Simulation summary

SiGe (F-43m) with 6.25% of the Ge atoms replaced by Se (1.5×10²¹ cm⁻³), ordered alloy, periodic array of neutral dopants, at the undoped r2SCAN lattice, no spin-orbit coupling | LAK on r2SCAN geometries (remark: not checked against measurements; its carriers are neither clearly free nor bound) | calculated occupied–unoccupied gap of the doped cell on the sampled k-grid: 0.114 eV
SiGe (F-43m) with 6.25% of the Si atoms replaced by Se (1.5×10²¹ cm⁻³), ordered alloy, periodic array of neutral dopants, at the undoped r2SCAN lattice, site symmetry -43m, no spin-orbit coupling | HSE06 on r2SCAN geometries (remark: not checked against measurements; its carriers are neither clearly free nor bound) | calculated occupied–unoccupied gap of the doped cell on the sampled k-grid: 0.049 eV
B-substituted In₂O₃ (Ia-3, 6.25% of the In sublattice, dopant concentration 1.9×10²¹ cm⁻³), periodic array of neutral dopants, site beside 6 O, at the undoped r2SCAN lattice, site symmetry 1, no spin-orbit coupling | HSE06 on r2SCAN geometries (remark: not checked against measurements; another form is close in energy, and other methods may prefer it; other states lie between the host-like edges) | calculated occupied–unoccupied gap of the doped cell on the sampled k-grid: 2.375 eV
2H-MoTe2 (P63/mmc) with Os on 4.17% of the Mo sites (5.4×10²⁰ cm⁻³), bulk layered crystal, periodic array of neutral dopants, at the undoped r2SCAN+rVV10 lattice, site symmetry mm2, no spin-orbit coupling | r2SCAN on r2SCAN+rVV10 geometries (remark: not checked against measurements; other states lie between the host-like edges) | calculated occupied–unoccupied gap of the doped cell on the sampled k-grid: 0.415 eV